{"formula": "monoclinic rubidium trifluoromethanolate (RbCOF3)", "sg": "P21/c", "xc": "DFT-r2SCAN", "length of lattice vector a [Å]": 5.690, "lattice constant b [Å]": 7.344, "length of lattice vector c [Å]": 8.889, "conventional-cell β [°]": 90.86}
{"formula": "HfZrO4", "sg": "P-4m2", "case": "Sc substituting for Hf, 1 in 4", "xc": "DFT-PBEsol", "length of lattice vector a [Å]": 3.591, "length of lattice vector c [Å]": 5.105, "average distance from the dopant site to its 4 nearest neighbors [Å]": 2.097, "change in cell volume per atom [%]": 0.248}
{"formula": "tetragonal ordered Ga0.8In0.2As", "sg": "I-4", "xc": "DFT-PBEsol", "length of lattice vector a [Å]": 9.111, "length of lattice vector c [Å]": 5.769, "density [g/cm3]": 5.328, "average distance from each atom to its closest neighbor [Å]": 2.481, "mean bond length at the In site for 4-fold coordination [Å]": 2.615}
{"formula": "orthorhombic Mg6CuSb", "sg": "Amm2", "case": "indium at the magnesium position (next to 10 Mg and 2 Sb), 8.33% In doping", "xc": "DFT-r2SCAN", "length of lattice vector a [Å]": 4.956, "lattice constant b [Å]": 6.225, "length of lattice vector c [Å]": 11.03, "average distance from the dopant site to its 12 nearest neighbors [Å]": 3.118, "change in cell volume per atom [%]": -0.018}